First-principles data

Calculations on interstitial H at the basal ⟨a⟩ edge dislocation in Ru in P63/mmc (Burgers vector 1/3⟨11-20⟩, line along ⟨1-100⟩, glide plane (0001), one defect per 9.3 Å of line) with PBEsol yield a d<sub>NN</sub>(H) at the dislocation core of 1.88 angstrom, a Löwdin charge on H at the dislocation core of -0.14 e, a distance of the lowest-energy site from the dislocation core centre of 2.0 angstrom and an excess Voronoi cell volume at its preferred segregation site in the solute-free core of 5.3 %.